Calculated properties

When Pt8Ca2P (Amm2, orthorhombic) is calculated with r²SCAN, the calculated band gap is 0.00 eV.